DFT results

compound; symmetry; case; method; result
SnSSe; P2/m; two-dimensional (2D) nanosheet, thickness of 2 layers; HSE06+D3; "mean distance to the nearest neighbour 2.606 Å; height between the outermost atoms 9.510 Å; mean spacing of the layers 6.296 Å"
NbHf₄CN₄; Cm; neutral O at an interstitial site, 30-site supercell, all Δμ = 0 relative to the elemental phases; SevenNet-0 (machine-learned potential); formation energy -1.55 eV
nickel cobalt sulphide; I4₁/amd; substitutional Sb impurity at the Ni site, 1-in-4 replacement; r2SCAN+rVV10; density of states within about 0.4 eV of the Fermi level 0.427 states/eV per atom
Ta2NbP; Cmcm; (010) surface, 4.8 Å film; mBEEF; density of states within about 0.2 eV of the Fermi level 1.060 states/eV per atom